Relaxed structures from a DFT study of the reaction Rh(hfac)(CO)2* → Rh(CO)2* + hfac* on Rh(111) precovered with 2.5 CH3 per nm²

They can include metastable forms and reference structures, such as a clean host or a free molecule. Learned potentials proposed many of the starting structures, and made any amorphous part.

A slab (C4H12Rh100), relaxed in rev-vdW-DF2 with the first 50 atoms held:
116
Lattice="13.4753 0 0 -6.7377 11.67 0 0 0 25" pbc="T T F"
Rh 0 1.556 6
Rh 2.695 1.556 6
Rh 5.39 1.556 6
Rh 8.085 1.556 6
Rh 10.78 1.556 6
Rh -1.347 3.89 6
Rh 1.348 3.89 6
Rh 4.043 3.89 6
Rh 6.738 3.89 6
Rh 9.433 3.89 6
Rh -2.695 6.224 6
Rh 0 6.224 6
Rh 2.695 6.224 6
Rh 5.39 6.224 6
Rh 8.085 6.224 6
Rh -4.043 8.558 6
Rh -1.347 8.558 6
Rh 1.348 8.558 6
Rh 4.043 8.558 6
Rh 6.738 8.558 6
Rh -5.39 10.892 6
Rh -2.695 10.892 6
Rh 0 10.892 6
Rh 2.695 10.892 6
Rh 5.39 10.892 6
Rh 1.348 0.778 8.2
Rh 4.043 0.778 8.2
Rh 6.738 0.778 8.2
Rh 9.433 0.778 8.2
Rh 12.128 0.778 8.2
Rh 0 3.112 8.2
Rh 2.695 3.112 8.2
Rh 5.39 3.112 8.2
Rh 8.085 3.112 8.2
Rh 10.78 3.112 8.2
Rh -1.347 5.446 8.2
Rh 1.348 5.446 8.2
Rh 4.043 5.446 8.2
Rh 6.738 5.446 8.2
Rh 9.433 5.446 8.2
Rh -2.695 7.78 8.2
Rh 0 7.78 8.2
Rh 2.695 7.78 8.2
Rh 5.39 7.78 8.2
Rh 8.085 7.78 8.2
Rh -4.043 10.114 8.2
Rh -1.347 10.114 8.2
Rh 1.348 10.114 8.2
Rh 4.043 10.114 8.2
Rh 6.738 10.114 8.2
Rh 8.079 0.002 10.362
Rh 10.776 0.005 10.359
Rh 1.351 2.331 10.36
Rh 4.053 2.325 10.375
Rh 6.742 2.332 10.357
Rh 9.426 2.342 10.386
Rh 12.122 2.337 10.352
Rh -0.007 4.669 10.359
Rh 2.697 4.665 10.358
Rh 5.395 4.666 10.36
Rh 8.096 4.662 10.368
Rh 10.77 4.67 10.386
Rh -4.038 7 10.356
Rh -1.352 7.006 10.362
Rh 1.345 7.006 10.355
Rh 4.042 7.002 10.356
Rh 6.742 6.999 10.36
Rh -5.377 9.331 10.375
Rh -2.695 9.345 10.377
Rh -0.015 9.344 10.397
Rh 2.691 9.336 10.355
Rh 5.393 9.336 10.358
Rh -6.733 11.669 10.36
Rh -4.035 11.666 10.37
Rh -1.355 11.665 10.377
Rh 10.789 1.547 12.523
Rh -0.005 1.559 12.527
Rh 2.682 1.573 12.522
Rh -1.334 3.886 12.522
Rh 1.348 3.892 12.528
Rh 4.04 3.898 12.527
Rh 6.731 3.92 12.521
Rh 0.032 6.21 12.524
Rh 2.698 6.223 12.526
Rh 5.381 6.229 12.527
Rh 8.054 6.215 12.52
Rh 1.36 8.551 12.529
Rh 4.044 8.556 12.526
Rh 6.728 8.557 12.527
Rh -5.412 10.895 12.522
Rh 2.723 10.872 12.524
Rh 5.388 10.891 12.528
Rh 5.383 1.575 12.562
Rh 8.1 1.56 12.56
Rh -2.69 6.211 12.558
Rh -4.064 8.554 12.562
Rh -1.331 8.561 12.569
Rh -2.739 10.916 12.649
Rh 0.005 10.876 12.57
Rh 9.436 3.89 12.65
C 6.775 0.805 14.207
C -2.703 7.724 14.208
H 5.888 1.333 14.641
H 7.676 1.303 14.649
H -3.605 8.232 14.637
H -1.811 8.254 14.632
H 0.024 11.437 14.631
C 9.5 3.911 14.736
H -2.688 6.697 14.654
C -3.003 11.065 14.715
H 3.698 0.449 15.026
H -3.937 10.572 15.024
H 9.337 2.891 15.111
H 10.488 4.261 15.069
H 8.711 4.582 15.108
H -2.143 10.565 15.187
